First-principles data

As dangling-bond defect (Ga2In back-bonded) in the near-interface region of the Al2O3/In0.5Ga0.5As(110) stack, 1.0 Å deep in In0.5Ga0.5As from interface 2, the bottom (110) face of In0.5Ga0.5As in contact with Al2O3; HSE06 (remark: one site in one model; shallow levels aren't counted); stable charge across the gap of In0.5Ga0.5As -1 e